## ScInGeAl in P1̄
r²SCAN+SOC results
density of states within about 0.4 eV of the Fermi level: 0.374 states/eV per atom

## PdPtAl₄ in P4/mmm
HSE06 results
remark: doubtful
density of states within about 0.4 eV of the Fermi level: 0.340 states/eV per atom

## NbW₂Mo₉ in Immm, +1.5% biaxial strain in the (010) plane
r²SCAN+SOC results
density of states within about 0.4 eV of the Fermi level: 0.537 states/eV per atom
mean in-plane stress, positive in tension: 6.353 GPa

## SbSe₅ in P2/m
r²SCAN-L results
density of states within about 0.4 eV of the Fermi level: 0.347 states/eV per atom